First-principles data

BaPbSn₂O₆ in #146
functional: a calculation of effective masses (r²SCAN on HSE06's structure, without spin-orbit coupling)
effective hole mass m_h* along the direction of smallest mass: 1.48 m_e
hole effective mass in the heaviest direction: 4.08 m_e
energy separation to the next band at the valence band maximum: 0.81 eV
minimum vertical separation between the two lowest conduction bands near the CBM (r2SCAN): 1.66 eV
closest approach in energy of the top valence band to the next lower band around the VBM: 0.58 eV

alpha-SnO in P4/nmm
functional: a calculation of effective masses (r²SCAN on HSE06's structure, without spin-orbit coupling)
effective hole mass m_h* along the direction of smallest mass: 0.52 m_e
hole effective mass in the heaviest direction: 2.40 m_e
minimum interband spacing to the next-higher band over near-edge electron states: 0.00 eV
magnitude of the exchange splitting of the conduction band edge: 0.00 eV
absolute VBM offset between spin channels: 0.00 eV
direction-averaged effective mass of electrons or holes, whichever is heavier (r2SCAN): 1.09 m_e

LiBaP in #194
functional: a calculation of effective masses (r²SCAN on HSE06's structure, without spin-orbit coupling)
effective hole mass m_h* along the direction of smallest mass: 0.55 m_e
hole effective mass in the heaviest direction: 0.64 m_e
energy separation to the next band at the valence band maximum: 0.02 eV
minimum interband spacing to the next-higher band over near-edge electron states: 0.26 eV
closest approach in energy of the top valence band to the next lower band around the VBM: 0.00 eV
direction-averaged effective mass of electrons or holes, whichever is heavier (r2SCAN): 0.61 m_e

ScCdAsSe in #156
functional: r²SCAN
effective hole mass m_h* along the direction of smallest mass: 0.28 m_e
hole effective mass in the heaviest direction: 1.22 m_e
hole density-of-states effective mass: 0.75 m_e
energy separation to the next band at the valence band maximum: 0.00 eV
closest approach in energy of the top valence band to the next lower band around the VBM: 0.00 eV
absolute VBM offset between spin channels: 0.00 eV

MgCdS₂ in #166
functional: a calculation of effective masses (r²SCAN on HSE06's structure, without spin-orbit coupling)
effective hole mass m_h* along the direction of smallest mass: 0.98 m_e
hole effective mass in the heaviest direction: 1.24 m_e
energy separation to the next band at the valence band maximum: 0.00 eV
minimum vertical separation between the two lowest conduction bands near the CBM (r2SCAN): 2.53 eV
closest approach in energy of the top valence band to the next lower band around the VBM: 0.00 eV

Na₂MnI₂Br₂ in #65
functional: r²SCAN+U
effective hole mass m_h* along the direction of smallest mass: 0.34 m_e
energy separation to the next band at the valence band maximum: 0.62 eV

CuBr-IV
functional: a calculation of effective masses (r²SCAN on HSE06+D3's structure, without spin-orbit coupling)
effective hole mass m_h* along the direction of smallest mass: 1.44 m_e
hole effective mass in the heaviest direction: 1.84 m_e
energy separation to the next band at the valence band maximum: 0.00 eV
minimum interband spacing to the next-higher band over near-edge electron states: 2.72 eV
closest approach in energy of the top valence band to the next lower band around the VBM: 0.00 eV
experiment: CuBr (F-43m): hole mass = 1.4 m_e (weighted average)

ilmenite-type CaSnO₃
functional: a calculation of effective masses (r²SCAN on HSE06's structure, without spin-orbit coupling)
effective hole mass m_h* along the direction of smallest mass: 3.40 m_e
hole effective mass in the heaviest direction: 4.20 m_e
energy separation to the next band at the valence band maximum: 0.22 eV
minimum vertical separation between the two lowest conduction bands near the CBM (r2SCAN): 3.27 eV
closest approach in energy of the top valence band to the next lower band around the VBM: 0.00 eV